HZO (HfZrO₄) (space group Pc), Cr_Hf center, polar orthorhombic phase, Hf and Zr in alternate (001) planes, charge +1, spin 1/2, about C1 symmetry, nucleus: Cr with 6 O at 1.61 to 2.13 Å, part of the defect and with the most spin by DFT-HSE06 (remark: not checked against measurements; may be spin-contaminated) -> CQ(⁵³Cr) -18.7 MHz, ηQ 0.70
cubic gallium(III) arsenide, Cr_Ga center, charge 0, spin 3/2, about C3v symmetry, nucleus: Cr with 4 As at 2.46 to 2.47 Å, part of the defect and with the most spin by DD-PBE0 on HSE06 geometries (remark: not checked against measurements) -> CQ(⁵³Cr) 26.2 MHz